compound & space group & method & Ba rms displacement from equilibrium along a, ⟨u_a²⟩^(1/2), at 298 K [Å] & √⟨u_b²⟩ of Ba at 298 K [Å] & √⟨u_c²⟩ of Ba at 298 K [Å] & Sr rms displacement from equilibrium along a, ⟨u_a²⟩^(1/2), at 298 K [Å] & √⟨u_b²⟩ of Sr at 298 K [Å] & √⟨u_c²⟩ of Sr at 298 K [Å] \\
\hline
BaSrSiS4 & P21/m & r²SCAN+rVV10 & 0.125 & 0.118 & 0.098 & 0.116 & 0.159 & 0.099 \\